First-principles data

[DFT (r2SCAN)] substitutional nitrogen impurity (N_O) in amorphous Ga2O3, at an O site originally bonded to Ga at 1.90 Å, Ga at 1.90 Å, Ga at 1.98 Å (remark: a learned potential made the glass; not checked against measurements, and a related check on crystals missed; a single hole may be bound too weakly; one site in one model): trap depth Ec − Et (1+/0) = 2.18 eV, trap depth Ec − Et (0/1-) = 1.40 eV, trap level Et − Ev (1+/0) = 0.34 eV, trap level Et − Ev (0/1-) = 1.12 eV
[r2SCAN+SOC + Boltzmann transport with a constant relaxation time] hexagonal GeLiZn (space group P-6m2), r2SCAN structure (remark: the same calculation in r2SCAN missed its lab check on Hall coefficients for a constant mean free path; so anisotropic that a polycrystal's value can lie far from the mean): ordinary Hall coefficient for B ∥ a and ωcτ ≪ 1 at 295 K (RH < 0 for electrons) = 6.84 ×10⁻¹⁰ m³/C, weak-field ordinary Hall constant at 295 K for a c-axis field (positive if hole-like) = 4.21 ×10⁻¹⁰ m³/C, orientationally averaged weak-field ordinary Hall coefficient at 295 K = 5.96 ×10⁻¹⁰ m³/C
[r2SCAN+rVV10] bare RuAl(110) surface, C atom (in C4H4S; bonded to H and 2 C, and to Ru of the surface) of reacted thiophene (rearranged), coverage 1.00 per nm² (remark: other products may be lower): C–H bond length = 1.09 Å, bond length d(C-C) = 1.44 Å, adsorbate–surface C–Ru bond length = 2.14 Å, z − z(top heavy atom of the adsorbate-free surface) = 2.2 Å
[LAK] TiNiAs (space group Pnma), r2SCAN structure, axes b < a < c: areal ballistic conductance for transport normal to the (001) plane = 0.331 ×10¹⁵ S/m², areal ballistic conductance for transport normal to the (100) plane = 0.424 ×10¹⁵ S/m², areal ballistic conductance for transport normal to the (010) plane = 0.302 ×10¹⁵ S/m², areal ballistic conductance for transport normal to the (110) plane = 0.330 ×10¹⁵ S/m², areal ballistic conductance for transport normal to the (101) plane = 0.397 ×10¹⁵ S/m², areal ballistic conductance for transport normal to the (011) plane = 0.303 ×10¹⁵ S/m²
[PBE0-D3(BJ)//ωB97X-D3(BJ)] the gas-phase dissociation YMe2(OH) → YMe(OH) + CH3 (remark: not checked against measurements): bond dissociation energy (BDE) at 0 K = 2.64 eV
[B2GP-PLYP-D3(BJ)//ωB97X-D3(BJ)] capture of a free electron by vapor-phase La(OH)2 with dissociation to La(OH)⁻ + OH (remark: not checked against measurements; spin-contaminated): 0 K thermochemical limit for the reaction = 4.82 eV
[ωB97X-D3(BJ)] gaseous Se(NH2)(OiPr)⁺, doublet, cation of: amido(isopropoxo)selenium (remark: the ion is at best metastable): Se–N distance = 1.749 Å, Se–O distance = 1.714 Å, N–Se–O interatomic angle = 95 °
[hybrid DFT (HSE06)] MoSi2-type PdZr2, r2SCAN structure: ρλ along the a axis at constant λ = 12.0 ×10⁻¹⁶ Ω m², ρ₀λ product along c (constant mean free path approximation) = 14.4 ×10⁻¹⁶ Ω m², ρ×λ figure of merit (constant mean free path, from the isotropic average of the conductivity tensor) = 12.7 ×10⁻¹⁶ Ω m²
[r2SCAN+rVV10//rev-vdW-DF2] bond-breaking step that turns adsorbed CHCHCC into adsorbed CCHCC plus hydrogen adatom on Al/Co-terminated CoAl(110) (remark: not checked against measurements; the slab's lower magnetic state isn't used): reaction energy for separately adsorbed reactants and products = -0.21 eV
[DFT-PBEsol] Mo, Fe(Mo) (remark: this method missed its lab check): isotropic elastic dipole (positive for lattice expansion) = -6.1 eV
[rev-vdW-DF2] Cl-precovered Rh(111) (7.0 Cl per nm²) with adsorbed NH2, 1.01 nm² cell: net charge of the adsorbed species by Bader analysis = -0.13 e, Δφ on adsorption = -0.01 eV, ω_max of the adsorbate (harmonic) = 3360 cm^-1
[PBEsol (partly with r2SCAN force constants) + T-matrix and Boltzmann transport] zinc-blende CSi, Bi(C), charge +1, no free-carrier scattering, 1e20 defects/cm³ (remark: the same calculation in r2SCAN missed its lab check on dopants that give free carriers): ⟨τph-def⁻¹⟩ at 2 THz (mass difference only) = 7.0 ns⁻¹, ⟨τph-def⁻¹⟩ at 3 THz (mass difference only) = 140 ns⁻¹, ⟨τph-def⁻¹⟩ at 4 THz (mass difference only) = 780 ns⁻¹, ⟨τph-def⁻¹⟩ at 6 THz (mass difference only) = 100 ns⁻¹, ⟨τph-def⁻¹⟩ at 8 THz (mass difference only) = 64 ns⁻¹, ⟨τph-def⁻¹⟩ at 12 THz (mass difference only) = 95 ns⁻¹
[rev-vdW-DF2] MoSe2 (6 ML, layer sequence AbA BcB AbA BcB AbA BcB), sites lettered from the bottom, anions in capitals (remark: not checked against measurements): a (constrained to the monolayer lattice constant aML) = 3.294 Å, areal binding energy per interlayer interface = 22.60 meV/Å^2, electrostatic potential offset between vacuum plateaus (top minus bottom) = -55.0 mV, 2D polarization Pz (+z upward, normal to the layers) = -0.487 pC/m
[hybrid DFT (HSE06)] an N vacancy near the interface of Al2O3 on GaN(0001), 6.2 Å into the GaN from interface 2, the N face, (000-1), of GaN against Al2O3, at a site bonded to 4 Ga (remark: one site in one model; this method missed its lab check): configuration coordinate displacement ΔQ for the +3/+1 transition = 7.6 amu^½ Å
[r2SCAN+rVV10//rev-vdW-DF2] surface reaction PO(ads) → O(ads) + P(ads) on Ni/Si-terminated NiSi(111) (remark: the same calculation in rev-vdW-DF2 missed its lab check; no saddle, as the path falls straight to the products): peak energy of the proposed reaction pathway with respect to the adsorbed reactant = 0.30 eV
[DFT (r2SCAN)] Ru atom dissolved interstitially in amorphous Ru50Ti50, relaxed from the largest voids, mean over sites (remark: not checked against measurements; a learned potential made the glass; some hops don't start from their lowest state; the glass settled further at some sites; some hops end in hardly any well): saddle-point energy of the lowest-barrier hop relative to bulk Ru = 0.67 eV